DFT results

ZrO₂ (space group Pbcn, #60) was studied in r2SCAN, where its magnetic moment per atom equals 0.0 μ_B/atom.
Within r2SCAN, MnCu2 (space group I4/mmm) is found to have a shear modulus of 42 GPa and an elastic modulus (E) of 115 GPa.